When Ti2VO5 (C2/c) is calculated with r²SCAN+U, the stabilization energy of the most stable spin configuration found, collinear or not, relative to the trial's own configuration is 0.0 meV per magnetic atom, the non-collinear energy gain ΔE at fixed cell and atomic positions is 0.0 meV per magnetic atom, the noncollinear (NCL) energy gain ΔE vs. the lowest collinear (CL) state is 0.0 meV per magnetic atom, the noncoplanar energy gain ΔE vs. the lowest collinear or coplanar spin arrangement is 0.0 meV per magnetic atom, the energy of the FM state above the lowest magnetic order (collinear or noncollinear) is 4 meV per magnetic atom and the net magnetization after relaxing the spin orientations is 0.00 T. When FeIn2AlO6 (P-6m2) is calculated with r²SCAN+U (remark: the magnetic order is undecided), the magnetic moment is 0.2 Bohr magnetons per atom.